DFT results

Calculations on Cu on Si's site in 3C-SiC (F-43m) (net spin 3 μB at charge 0 and 2 μB at charge -1) with HISS (remark: the spin is unsure; from an extrapolated curve; such barriers missed their lab check, and real ones can be far lower) yield a classical electron trapping barrier from configuration-coordinate potential energy curves, defect charge 0 before capture of 0.70 eV.

With HISS, we obtain for a tellurium-on-oxygen substitution (Te_O) in sapphire (Al2O3) (net spin 0 μB at charge +4 and 1 μB at charge +3) (remark: it has rearranged away from the named sites; one charge is never the lowest (negative U); an unsure charge correction; from an extrapolated curve; such barriers missed their lab check, and real ones can be far lower) a classical electron trapping barrier from configuration-coordinate potential energy curves, defect charge +4 before capture of 2.24 eV.

With HISS, we obtain for an osmium-on-titanium substitution (Os_Ti) in rutile (TiO2) (net spin 0 μB at charge +4 and 1 μB at charge +3) (remark: an unsure charge correction; depends on the cell's size; the host also self-traps holes; such barriers missed their lab check, and real ones can be far lower) a height of the crossing point above the initial-state minimum in the configuration coordinate diagram, hole capture at q = +3 of 0.01 eV and a Marcus barrier for hole capture in charge state +3 of 0.01 eV.

With HSE06, we obtain for K on Al's site in wurtzite AlN (P63mc) (net spin 0 μB at charge +2 and 1 μB at charge +1) (remark: the spin is unsure; may be a broken-symmetry spin state; the carrier changes its orbital on the way; such barriers missed their lab check, and real ones can be far lower) a height of the crossing point above the initial-state minimum in the configuration coordinate diagram, hole capture at q = +1 of 0.01 eV and a Marcus barrier for hole capture in charge state +1 of 0.00 eV.

With r2SCAN, we obtain for a gold-on-zinc substitution (Au_Zn) in zinc-blende ZnSe (net spin 2 μB at charge +1 and 1 μB at charge 0) (remark: such barriers missed their lab check, and real ones can be far lower) a height of the crossing point above the initial-state minimum in the configuration coordinate diagram, hole capture at q = 0 of 0.01 eV.

With r2SCAN, we obtain for a cobalt-on-silicon substitution (Co_Si) in sinoite (Si2N2O) (net spin 5 μB at charge 0 and 4 μB at charge -1) (remark: such barriers missed their lab check, and real ones can be far lower) a height of the crossing point above the initial-state minimum in the configuration coordinate diagram, hole capture at q = -1 of 0.18 eV and a Marcus barrier for hole capture in charge state -1 of 0.16 eV.

With HISS, we obtain for Ge on Si's site next to a vacancy of O in α-quartz SiO2 (P3221) (net spin 1 μB at charge -1 and 0 μB at charge -2) (remark: the same atoms are lower as another defect; such barriers missed their lab check, and real ones can be far lower) a classical electron trapping barrier from configuration-coordinate potential energy curves, defect charge -1 before capture of 0.11 eV and an activation barrier for capture of an electron at charge -1, Marcus model of 0.10 eV.

With HSE06, we obtain for the carbon-gold pair (C_i–Au_Si) in Si-I (net spin 0 μB at charge -1 and 1 μB at charge -2) (remark: the same atoms are lower as another defect; the spin is unsure; may be a broken-symmetry spin state; such barriers missed their lab check, and real ones can be far lower) a classical electron trapping barrier from configuration-coordinate potential energy curves, defect charge -1 before capture of 0.00 eV, an activation barrier for capture of an electron at charge -1, Marcus model of 0.00 eV and a Marcus barrier for hole capture in charge state -2 of 2.29 eV.

With DD-r2SCAN, we obtain for a gold-on-magnesium substitution (Au_Mg) in Mg1 O1 (Fm-3m) (net spin 1 μB at charge 0 and 0 μB at charge -1) (remark: from an extrapolated curve; such barriers missed their lab check, and real ones can be far lower) a height of the crossing point above the initial-state minimum in the configuration coordinate diagram, hole capture at q = -1 of 1.81 eV.

With r2SCAN, we obtain for a zinc-on-copper substitution (Zn_Cu) in Cu2 O1 (Pn-3m) (net spin 0 μB at charge +1 and 1 μB at charge 0) (remark: one vibration describes it poorly; such barriers missed their lab check, and real ones can be far lower) a height of the crossing point above the initial-state minimum in the configuration coordinate diagram, hole capture at q = 0 of 0.35 eV and a Marcus barrier for hole capture in charge state 0 of 0.18 eV.

With HSE06, we obtain for a lead-on-cadmium substitution (Pb_Cd) in zinc-blende CdTe (net spin 0 μB at charge +2 and 1 μB at charge +1) (remark: from an extrapolated curve; such barriers missed their lab check, and real ones can be far lower) a classical electron trapping barrier from configuration-coordinate potential energy curves, defect charge +2 before capture of 0.96 eV.

With DD-r2SCAN, we obtain for the nitrogen-nitrogen pair (N_O–N_O) in monoclinic HfO2 (P2_1/c) (on the O site with 3 Hf neighbours at a mean 2.08 Å and the O site with 3 Hf neighbours at a mean 2.08 Å, net spin 2 μB at charge +2 and 1 μB at charge +1) (remark: the spin is unsure; such barriers missed their lab check, and real ones can be far lower) a classical electron trapping barrier from configuration-coordinate potential energy curves, defect charge +2 before capture of 1.30 eV and an activation barrier for capture of an electron at charge +2, Marcus model of 0.98 eV.